Computed values

Crystal	Case	Theory	Remark	Result
PH3 on the bare p(2×2)-reconstructed Ge(100) surface with buckled dimers	undissociated, 0.78 molecules/nm²	r²SCAN+rVV10	-	slab deformation energy 0.11 eV; ΔE_def of the adsorbate 0.12 eV; interaction energy between the deformed adsorbate and the deformed surface -1.27 eV; nonlocal dispersion contribution to the adsorption energy -0.17 eV; ZPE change on adsorption 0.08 eV; highest harmonic vibrational frequency of the adsorbate 2455 cm-1
M-phase (P21/c) HfO2 (-111) film with 5 layers of metal ions and vacuum on both sides	each face losing 1 O per 44 Å² and gaining 2 Cl for every O lost	r²SCAN+rVV10	not checked against measurements; the k-mesh can miss a band edge	energy from the valence band maximum to the vacuum level (average of both surfaces) 7.56 eV; electron affinity averaged over both surfaces 3.41 eV; calculated bandgap energy (counting any surface states) 4.1 eV